Computed values

amorphous In-Ga-Zn oxide (In:Ga:Zn = 1:3:6), Zn atom (bonded to 4 O; 3.88 Å from the defect) at an O vacancy holding one H (charge -1; as H on metal; the missing O was bonded to 1 Ga and 3 Zn; nearest metals Zn at 1.4 Å, Zn at 1.4 Å, Zn at 1.6 Å, Zn at 3.4 Å and Zn at 3.4 Å) by HSE06 on r2SCAN geometries (remark: such values missed their lab check; a learned potential made the glass; metals trap two of the electrons, and in HSE06 such forms are almost never as stable as charge +1) -> zinc-67 quadrupolar coupling C_Q 19.4 MHz
β-Ga2O3 [C2/m, no. 12], O-vacancy-assisted migration of O-site C, path: the lowest for long-range travel along one line, charge 0 by PBEsol (remark: a rival form or path lies close; not checked against measurements) -> pressure derivative of the migration barrier, dE_m/dP -9.7 Å³, strain derivative of the migration barrier for biaxial strain in the (001) plane (tensile positive) 330 meV/%, slope of the hopping barrier versus tensile strain for uniaxial loading along [100] 273 meV/%